Simulation summary

compound; system; theory; remark; result
bare Cu(111) versus methylated amorphous SiO2 (a model of SiOCH), with 2.8 Si-CH3 and 1.4 OH per nm²; initial uptake of triethylaluminium with no inhibitor, precursor at 10 Pa; transition-state theory on rev-vdW-DF2//r2SCAN+rVV10 (no better than guessing on published processes); "this method missed its lab check on sticking probabilities; first steps on ideal surfaces, not a film's selectivity; one patch of a glass that a learned potential made; the limits are for a further step that takes 1 s or no time; the slab may have a lower form; this approach missed its lab check on selectivity; uptake on Cu(111) may be too high"; "lower limit of log10 of the uptake rate on Cu(111) over that on SiOCH (150 °C) -2.9; lower limit of log10 of the uptake rate on Cu(111) over that on SiOCH (250 °C) -3.2; lower limit of log10 of the uptake rate on Cu(111) over that on SiOCH (350 °C) -2.9; upper limit of log10 of the uptake rate on Cu(111) over that on SiOCH (150 °C) 0.0; upper limit of log10 of the uptake rate on Cu(111) over that on SiOCH (250 °C) 0.2; upper limit of log10 of the uptake rate on Cu(111) over that on SiOCH (350 °C) 0.7"
Hf0.5Zr0.5O2 in the polar orthorhombic Pca2_1 structure with Al replacing 3.12% and Y replacing 3.12% of the cations, charge-balanced by vacancies on 1.56% of the O sites; σ = 0, Hf15Zr15AlYO63 SQS (one configuration), monodomain, direction 1 = longest axis, direction 3 = +P defined from the fluorite structure; hybrid DFT (HSE06); not checked against measurements; "piezoelectric constant e33 -1.36 C/m²; piezoelectric constant e31 -2.00 C/m²; piezoelectric constant e32 -1.51 C/m²; piezoelectric constant e15 -0.29 C/m²; piezoelectric constant e24 0.64 C/m²"
SiGe (F-43m) with Sb on 1.56% of the Si sites (3.7×10²⁰ cm⁻³); ordered alloy, periodic array of neutral dopants, at the undoped r2SCAN lattice, no spin-orbit coupling; TASK on r2SCAN geometries; not checked against measurements; Fermi level above the conduction band edge (undoped host with as many electrons in jellium) 0.148 eV
hydrogenated amorphous Si network (H12Si108) in which 10% of the atoms are H; reaction Si-Si + NH3 → Si-NH2 + H-Si of one molecule with one Si-Si bond, one typical site, d(Si–Si) = 2.37 Å, attacked Si bound to 4 Si, leaving Si to 4 Si, ∠(attacked–leaving–neighbor) = 90°, 96°, 116°; rev-vdW-DF2 on r2SCAN+rVV10 geometries; "not checked against measurements; a learned potential made the glass; other bonds change too; some cells of the glass have a lower form"; energy of the molecule beside the bond before it reacts (relative to the free gas and the empty glass) 1.84 eV